First-principles data

finite-field PBEsol gives those unreacted O-H bonds that were held in place (3 per cell) around the step O-HfCl3* + N2H4 → O-HfCl2(NHNH2)* + HCl (earlier: HfCl4 binds at O-H and loses Cl as HCl) on α-cristobalite SiO2(101) with 4.9 single silanols per nm² (1.6 nm² cell) (remark: not checked against measurements; another conformer than in r2SCAN+rVV10; the product may have lower forms; each bond is taken as a local mode) a total IR intensity of their stretching modes after the reaction step (electric field normal to the surface) of 32 km/mol.